| Formula | Symmetry | System | Method | Remark | Defect formation enthalpy ΔH_f [eV] |
|---|---|---|---|---|---|
| InAl2P3 | R3 | neutral phosphorus vacancy defect (site 3 of 4), 48-atom cell, from the pure elements | HSE06 | doubtful: it includes the strain energy of another functional's geometry | 4.35 |
| In4GaAlN6 | P3 | neutral native nitrogen interstitial, 36-atom cell, from the pure elements | r²SCAN+D3(BJ) | doubtful: it includes the strain energy of another functional's geometry | 3.13 |
| Sr3Ag2In9 | C2/m | neutral H interstitial, 28-atom cell, from the pure elements | r²SCAN+D3(BJ) | - | 0.35 |
| VWMoRu | F-43m | neutral tungsten vacancy defect, 32-atom cell, from the pure elements | PBEsol | - | 1.59 |
| Pd9In2Sb | P4/mmm | neutral indium on the palladium site (site 4 of 4), 24-atom cell, from the pure elements | HSE06 | doubtful: it includes the strain energy of another functional's geometry | -0.42 |
| InCoTiSe3 | P21/m | neutral In interstitial, 36-atom cell, from the pure elements | HSE06 | doubtful: it includes the strain energy of another functional's geometry | 0.86 |
| Hf3S5Te | P31m | neutral tellurium on the sulfur site (site 1 of 2), 27-atom cell, from the pure elements | LDA | doubtful: it includes the strain energy of another functional's geometry | 1.31 |
| ScPd5In4 | P4/mmm | neutral indium on the scandium site, 40-atom cell, from the pure elements | MACE-MPA-0 (machine-learned potential) | - | 0.85 |
| Ba2MgAl3Ge4 | P-4m2 | neutral Ge vacancy (site 3 of 3), 30-atom cell, from the pure elements | HSE06 | doubtful: it includes the strain energy of another functional's geometry | 2.20 |
| Rb2CaMgBi2 | P-4m2 | neutral Ca-on-Rb antisite, 24-atom cell, from the pure elements | HSE06 | doubtful: it includes the strain energy of another functional's geometry | 0.76 |
| Sn4GeS4Se6 | P3m1 | neutral S vacancy (site 1 of 4), 45-atom cell, from the pure elements | r²SCAN+D3(BJ) | doubtful: the cell, or its vacuum, may be too small for this result | -0.23 |
| Si9C | I-4 | neutral silicon vacancy defect (site 1 of 3), 30-atom cell, Si-rich | HSE06 | doubtful: it includes the strain energy of another functional's geometry | 3.74 |
| MgCdIn4O8 | R3m | neutral magnesium on the indium site (6-fold site), 28-atom cell, from the pure elements | HSE06 | doubtful: it includes the strain energy of another functional's geometry | 0.00 |
| TlSnCl3 | R-3 | neutral tin vacancy defect, 30-atom cell, from the pure elements | PET-OMat-S (machine-learned potential) | doubtful: it includes the strain energy of another functional's geometry | 1.01 |
| AcZnPO | R-3m | neutral hydrogen interstitial, 32-atom cell, from the pure elements | MACE-MPA-0 (machine-learned potential) | - | 1.10 |
| PbCd3SSe3 | Pmm2 | neutral Se-on-Pb antisite, 32-atom cell, from the pure elements | HSE06 | - | 1.32 |
| Hg5O4Cl2 | Ibam | neutral Hg vacancy (site 1 of 3), 44-atom cell, from the pure elements | SevenNet-0 (machine-learned potential) | - | 2.13 |
| CuGaSiO4 | I2_12_12_1 | neutral oxygen vacancy defect (next to 1 Ga and 1 Si), 28-atom cell, from the pure elements | MS-PBEl | doubtful: it includes the strain energy of another functional's geometry | 3.12 |
| Ba2AlTe4 | P21/m | neutral Ba vacancy (8-fold site), 28-atom cell, from the pure elements | r2SCAN | doubtful: the k-mesh, or the interpolation on it, may be too coarse | 5.96 |
| B2 MnRh | - | neutral manganese vacancy defect, 32-atom cell, Mn-rich | BEEF-vdW | doubtful: it includes the strain energy of another functional's geometry | 1.72 |
| keatite (SiO2) | - | neutral silicon vacancy defect (site 2 of 2), 36-atom cell, Si-rich | vdW-DF-C09 | doubtful: it includes the strain energy of another functional's geometry | 15.87 |
| Co2Pd3Ni3 | Cm | neutral palladium vacancy defect (next to 2 Co, 6 Ni and 4 Pd), 24-atom cell, from the pure elements | PET-OMat-S (machine-learned potential) | - | 1.52 |
| Pb3Cd2S5 | C2/m | neutral S vacancy (site 2 of 3), 30-atom cell, from the pure elements | r2SCAN | - | 2.61 |
| ZrAuZn4 | P6/mmm | neutral zirconium vacancy defect, 36-atom cell, from the pure elements | PBEsol | - | 2.31 |